- monoclinic HfO2 [P21/c, No. 14], Nb_Hf-Sn_Hf pair, charge -2, spin 1/2, about C1 symmetry, nucleus: Nb with 7 O at 1.95 to 2.28 Å, part of the defect and with the most spin: DD-PBE0 on HSE06 geometries integrated spin magnetization in the atom's Voronoi volume 0.760 electrons